First-principles data

We ran r2SCAN meta-GGA on khatyrkite (Al2Cu) and found that its electronic DOS in a window of about ±0.4 eV centered on the Fermi energy is 0.319 states/eV per atom. We ran rev-vdW-DF2 on a neutral hydrogen interstitial defect (H_i) in bcc Cr (32-atom cell) and found that its electronic DOS in a window of about ±0.4 eV centered on the Fermi energy is 0.828 states/eV per atom. We ran r2SCAN meta-GGA on substitutional tantalum on the molybdenum site (TaMo) (next to 6 Mo and 2 Ti) in Ti2Mo5 (No. 69) (5% Ta) and found that its electronic DOS in a window of about ±0.4 eV centered on the Fermi energy is 0.846 states/eV per atom. When Ru2Co5Ge2Si2 (No. 156) is calculated with DFT (PBEsol), the electronic DOS in a window of about ±0.4 eV centered on the Fermi energy is 1.032 states/eV per atom, the spin polarisation of the electronic states near the Fermi level is -18.46 % and the maximum atom-resolved spin moment is 1.295 μB. When Si substituting for Sb (next to 1 Cu and 3 Mg) in SrMgCuSb2 (P3m1) (1 in 12) is calculated with DFT (PBEsol), the electronic DOS in a window of about ±0.4 eV centered on the Fermi energy is 0.477 states/eV per atom. We ran r2SCAN meta-GGA on Y2BiO2 (No. 139) (under -0.75% of biaxial strain in the (001) plane (on the ordered crystal's own axes)) and found that its electronic DOS in a window of about ±0.4 eV centered on the Fermi energy is 0.113 states/eV per atom. We ran BLYP on a neutral O vacancy (site 3 of 4) in Re2MoO9 (Cmmm) (24-atom cell) (remark: doubtful) and found that its electronic DOS in a window of about ±0.4 eV centered on the Fermi energy is 0.385 states/eV per atom. We ran r2SCAN meta-GGA on a neutral silicon monovacancy (VSi) in fluorite-type NiSi2 (24-atom cell) and found that its electronic DOS in a window of about ±0.4 eV centered on the Fermi energy is 0.232 states/eV per atom.